First-principles data

| Formula | System | Functional | Remark | Result |
|---|---|---|---|---|
| substitutional nitrogen (N_O) near the interface in an amorphous Al2O3-on-In3GaZn2O8 stack, both layers amorphous | distance from interface 1 into the amorphous In3GaZn2O8: 6.9 Å | r2SCAN meta-GGA | one site in one model; a metastable level in HSE06; the glass itself may hold the carrier; includes a wider rearrangement of the stack; the same calculation in HSE06 missed its lab check | transition level above valence band of amorphous In3GaZn2O8 (+3/+2) 0.94 eV; transition level above valence band of amorphous In3GaZn2O8 (+2/+1) 1.05 eV; transition level above valence band of amorphous In3GaZn2O8 (+1/0) 0.85 eV |
| chlorine interstitial near the heterointerface of an amorphous HfO2 film on amorphous In3GaZn2O8 | 0.3 Å from interface 2 on the a-In3GaZn2O8 side, q = +1: 1 O + 1 Zn neighbours, q = -1: 2 Hf + 1 Zn neighbours | HSE06 hybrid DFT | one site in one model; a metastable level; the glass itself may hold the carrier; includes a wider rearrangement of the stack; not converged with the cell's size; this method missed its lab check | transition level above valence band of amorphous In3GaZn2O8 (+1/0) 2.14 eV; transition level below conduction band of amorphous In3GaZn2O8 (+1/0) 0.12 eV; transition level above valence band of amorphous HfO2 (+1/0) 2.12 eV; transition level below conduction band of amorphous HfO2 (+1/0) 3.44 eV |